Computed values

DFT-r2SCAN gives cubic CuZnCr4Se8 in F-43m a high-frequency edge of the phonon DOS of 285 cm^-1, a ⟨ωph⟩ of 172 cm^-1, an equivalent Debye temperature for the first phonon frequency moment of 330 K, a largest phonon DOS gap of 0 cm^-1, a zero-point vibrational energy (ZPVE) of 32.0 meV per atom and a specific heat at constant volume at 298 K of 0.338 J/g·K. DFT-r2SCAN predicts that monoclinic BiPO4 in P21/m has a high-frequency edge of the phonon DOS of 1163 cm^-1, a highest longitudinal-optic mode frequency at the Brillouin zone centre of 1163 cm^-1, a ⟨ωph⟩ of 442 cm^-1, an equivalent Debye temperature for the first phonon frequency moment of 848 K, a largest phonon DOS gap of 300 cm^-1 and a zero-point vibrational energy (ZPVE) of 82.2 meV per atom. DFT-r2SCAN predicts that trigonal MgZnSeS in P3m1 has a high-frequency edge of the phonon DOS of 389 cm^-1, a highest longitudinal-optic mode frequency at the Brillouin zone centre of 389 cm^-1, a ⟨ωph⟩ of 200 cm^-1, an equivalent Debye temperature for the first phonon frequency moment of 384 K, a largest phonon DOS gap of 19 cm^-1 and a zero-point vibrational energy (ZPVE) of 37.2 meV per atom. DFT-r2SCAN predicts that trigonal EuIr2P2 in P3221 has a high-frequency edge of the phonon DOS of 522 cm^-1, a ⟨ωph⟩ of 215 cm^-1, an equivalent Debye temperature for the first phonon frequency moment of 413 K, a largest phonon DOS gap of 98 cm^-1, a zero-point vibrational energy (ZPVE) of 40.1 meV per atom and a specific heat at constant volume at 298 K of 0.186 J/g·K. DFT-r2SCAN gives hexagonal BaCa2Y6O12 in P-6 a high-frequency edge of the phonon DOS of 635 cm^-1, a highest longitudinal-optic mode frequency at the Brillouin zone centre of 633 cm^-1, a ⟨ωph⟩ of 291 cm^-1, an equivalent Debye temperature for the first phonon frequency moment of 558 K, a largest phonon DOS gap of 35 cm^-1 and a zero-point vibrational energy (ZPVE) of 54.1 meV per atom. DFT-r2SCAN predicts that tetragonal In2WO6 in P42/mnm has a high-frequency edge of the phonon DOS of 847 cm^-1, a ⟨ωph⟩ of 353 cm^-1, an equivalent Debye temperature for the first phonon frequency moment of 678 K, a largest phonon DOS gap of 60 cm^-1, a zero-point vibrational energy (ZPVE) of 65.7 meV per atom and a specific heat at constant volume at 298 K of 0.338 J/g·K. DFT-r2SCAN predicts that rhombohedral MgPtF6 in R-3 has a high-frequency edge of the phonon DOS of 669 cm^-1, a highest longitudinal-optic mode frequency at the Brillouin zone centre of 669 cm^-1, a ⟨ωph⟩ of 322 cm^-1, an equivalent Debye temperature for the first phonon frequency moment of 618 K, a largest phonon DOS gap of 151 cm^-1 and a zero-point vibrational energy (ZPVE) of 59.9 meV per atom. r2SCAN+rVV10 predicts that rhombohedral Ba3LaInS6 in R-3c has a high-frequency edge of the phonon DOS of 305 cm^-1, a ⟨ωph⟩ of 156 cm^-1, an equivalent Debye temperature for the first phonon frequency moment of 300 K, a largest phonon DOS gap of 0 cm^-1, a zero-point vibrational energy (ZPVE) of 29.1 meV per atom and a specific heat at constant volume at 298 K of 0.302 J/g·K. DFT-r2SCAN gives cubic CsVN2 in Fd-3m a high-frequency edge of the phonon DOS of 1036 cm^-1, a ⟨ωph⟩ of 331 cm^-1, an equivalent Debye temperature for the first phonon frequency moment of 634 K, a largest phonon DOS gap of 210 cm^-1, a zero-point vibrational energy (ZPVE) of 61.5 meV per atom and a specific heat at constant volume at 298 K of 0.370 J/g·K. DFT-r2SCAN predicts that gamma-MoC has a high-frequency edge of the phonon DOS of 721 cm^-1, a ⟨ωph⟩ of 436 cm^-1, an equivalent Debye temperature for the first phonon frequency moment of 837 K, a largest phonon DOS gap of 117 cm^-1, a zero-point vibrational energy (ZPVE) of 81.2 meV per atom and a specific heat at constant volume at 298 K of 0.319 J/g·K. Experiment gives MoC (phase not stated) a Debye temperature of 620 K. r2SCAN+U predicts that monoclinic Ba3Mn2V4O14F2 in C2/m has a high-frequency edge of the phonon DOS of 955 cm^-1, a highest longitudinal-optic mode frequency at the Brillouin zone centre of 955 cm^-1, a ⟨ωph⟩ of 349 cm^-1, an equivalent Debye temperature for the first phonon frequency moment of 669 K, a largest phonon DOS gap of 207 cm^-1 and a zero-point vibrational energy (ZPVE) of 64.9 meV per atom. r2SCAN+rVV10 gives orthorhombic CsAg4Cl7 in Immm (remark: may be too low, without LO-TO splitting) a high-frequency edge of the phonon DOS of 295 cm^-1.